Task: estimate the DFT-PBEsol result for Li5BiO5 (space group C2/m).
Answer: formation energy -1.7 eV/atom

Q: What does DFT-HSE06 give for intermetallic HfZrCo4 (space group P-3m1) (remark: doubtful: the cell isn't fully relaxed)?
A: The magnetic moment is 1.0 μB/atom.